First-principles data

Formula  Space group  System  Theory  Remark  Result
AgSn2InTe4  P2/m  neutral Ag interstitial, 32-atom cell, from the pure elements  HSE  doubtful: it includes the strain energy of another functional's geometry  energy of formation 0.84 eV
FeAg$_4$Pd$_2$Cu$_2$  Cm, monoclinic  -  EAM (force field)  -  bulk modulus B$_0$ 126 GPa
Pd$_5$Ag$_2$ (100) surface  C2/c, monoclinic  slab thickness = 12.3 Å  DFT-LDA  -  density of states within about 0.2 eV of the Fermi energy 1.565 states/eV per atom
SnSiGe$_2$ (010) surface  Pmc2$_1$, orthorhombic  hydrogen-terminated film, 14.2 Å thick  GGA-PBEsol  -  γ (relative to bulk and molecular H$_2$) 0.393 J/m2
Ti3AlO  Cmcm  (110) surface, 5.8 Å film  WC  -  workfunction 3.06 eV
Pd$_5$Al$_3$  Pbam, orthorhombic  Cd replacing Pd (CdPd) (next to 6 Al and 7 Pd), 5% Cd doping  HSE  -  density of states within about 0.4 eV of the Fermi energy 0.280 states/eV per atom
SrZnF$_5$  C2/c, monoclinic  -  HSE  doubtful: the average over energy may be far from the value at the Fermi level itself, and can even change the other way  density of states within about 0.4 eV of the Fermi energy 0.364 states/eV per atom
CoAl$_3$ (11$\bar{2}$0) surface  P$\bar{3}$m1, trigonal  slab thickness = 8.4 Å  BLYP  -  workfunction 3.41 eV